DFT results

## TiN(100) (clean surface), reaction RuCpEt(CO)2 → Ru(C5H5)(CO)2* + Et* (RuCpEt(CO)2 = dicarbonyl(cyclopentadienyl)(ethyl)ruthenium) at a full inhibitor layer of acetic acid (bound by AcOH → C2H3O2* + ½ H2; 5.6 per nm²), less one molecule per cell,, supercell area 1.78 nm², p_gas = 10 Pa
transition-state theory on optB88-vdW//r2SCAN+rVV10 results
remark: not checked against measurements; with estimated vibrations
Arrhenius Ea of the reaction from the adsorbed state at 250 °C: 1.66 eV
log k (base 10, k in s⁻¹) for the surface reaction from the adsorbed state at 250 °C: -2.3
log10 of the reverse rate constant in s⁻¹ at 250 °C: 6.5
base-10 logarithm of the per-site forward rate in s⁻¹ at 250 °C, assuming no reverse reaction: -4.1

## bare W(110) surface, dicarbonyl(methylcyclopentadienyl)(nitrosyl)molybdenum adsorbed on a full inhibitor layer of aniline (bound by aniline → C6H6N* + ½ H2; 2.7 per nm²), 1.48 nm² supercell
transition-state theory on optB88-vdW//r2SCAN+rVV10 results
remark: not checked against measurements; with estimated vibrations
Arrhenius activation energy for molecular desorption (250 °C): 0.86 eV
lg(k_des/s⁻¹), molecular desorption, T = 150 °C: 7.6
lg(k_des/s⁻¹), molecular desorption, T = 250 °C: 9.6
lg(k_des/s⁻¹), molecular desorption, T = 350 °C: 10.9

## bare a-HfO2, reaction HfCp(NMe2)3 → Hf(C5H5)(NMe2)2* + NMe2* (HfCp(NMe2)3 = (cyclopentadienyl)tris(dimethylamido)hafnium), supercell area 1.19 nm², p_gas = 10 Pa
transition-state theory on rev-vdW-DF2//r2SCAN+rVV10 results
remark: this method missed its lab check on sticking probabilities; one patch of a glass that a learned potential made
log10 of the reverse rate constant in s⁻¹ at 250 °C: 0.2
log10 of the fraction of impinging molecules that react at 250 °C: 0.0

## α-cristobalite SiO2(101) at a coverage of 4.9 Cl nm⁻², reaction Cl* + HfCp(NMe2)3 → NMe2* + Hf(C5H5)Cl(NMe2)2 (HfCp(NMe2)3 = (cyclopentadienyl)tris(dimethylamido)hafnium), 1.63 nm² supercell
optB88-vdW//r2SCAN+rVV10 results
remark: r2SCAN+rVV10 missed its lab check on barriers; a lower path may exist
activation energy from the adsorbed state: 0.91 eV
transition-state level, with the zero of energy at the separated reactants: 0.07 eV

## bare Cu(111), reaction RuCpEt(CO)2 → Ru(C5H5)(CO)2* + Et* (RuCpEt(CO)2 = dicarbonyl(cyclopentadienyl)(ethyl)ruthenium), 0.88 nm² cell, gas at 10 Pa
transition-state theory on optB88-vdW//r2SCAN+rVV10 results
remark: r2SCAN+rVV10 missed its lab check on sticking probabilities; a lower path may exist; the product can fall back, so it assumes a further step that takes 1 s; the saddle may be that of another motion
log10 of the net rate per site in s⁻¹ at 150 °C, ignoring competing reactions: -2.4
log10 of the net rate per site in s⁻¹ at 250 °C, ignoring competing reactions: -2.4
log10 of the net rate per site in s⁻¹ at 350 °C, ignoring competing reactions: -3.8
log10 of the net rate per site in s⁻¹ at 450 °C, ignoring competing reactions: -5.1

## bare Ru(0001), reaction CH3O3S* + H2O → MeSO3H + OH* at a full inhibitor layer of methanesulfonic acid (bound by MeSO3H → CH3SO3* + ½ H2; 5.7 per nm²), 1.57 nm² cell
rev-vdW-DF2//r2SCAN+rVV10 results
remark: r2SCAN+rVV10 missed its lab check on layers' densities and losses; the reference surface relaxed to a lower form
energy of the adsorbed products relative to the separated reactants: 0.26 eV
energy of the separated products relative to the separated reactants: 1.32 eV
energy cost of desorbing the volatile by-product: 1.05 eV

## OH-terminated amorphous Al2O3 (7.2 OH nm⁻²), reaction [C6H6N]* + GaCl3 → Cl* + [C6H6N]GaCl2 at a full inhibitor layer of aniline (bound by aniline + OH* → C6H6N* + H2O; 4.5 per nm²), less one molecule per cell,, 1.11 nm² supercell
HSE06-D3(BJ)//r2SCAN+rVV10 results
remark: not checked against measurements; from a constrained structure, not a true saddle; one patch of a glass that a learned potential made; the slab has a lower form
transition-state level, with the zero of energy at the separated reactants: -0.42 eV
activation energy from the adsorbed state: 0.83 eV

## a-Si3N4 with 4.3 F/nm² and 4.3 NH/nm², reaction N-H* + RuCp2 → N-Ru(C5H5)* + CpH (RuCp2 = bis(cyclopentadienyl)ruthenium), supercell area 1.16 nm², p_gas = 10 Pa
transition-state theory on rev-vdW-DF2//r2SCAN+rVV10 results
remark: this method missed its lab check on sticking probabilities; a higher saddle may lie on the way; its edge-sharing tetrahedra may be unusually reactive; one patch of a glass that a learned potential made; the slab has a lower form
Arrhenius Ea of the reaction from the adsorbed state at 250 °C: 2.29 eV
log k (base 10, k in s⁻¹) for the surface reaction from the adsorbed state at 250 °C: -9.2
log10 of the reverse rate constant in s⁻¹ at 250 °C: 4.8
base-10 logarithm of the per-site forward rate in s⁻¹ at 250 °C, assuming no reverse reaction: -16.9